- Sc2Pt4ZnSi3 in P-4m2, No. 115: DFT-r2SCAN plasma energy 3.95 eV, rms Fermi velocity ⟨v_F²⟩^(1/2) 4.12 ×10⁵ m/s, ρ·λ 14.7 ×10⁻¹⁶ Ω m², minimum plasma energy ħω_p 3.38 eV, maximum plasma frequency 4.21 eV, ρλ product along the best axis 12.5 ×10⁻¹⁶ Ω m²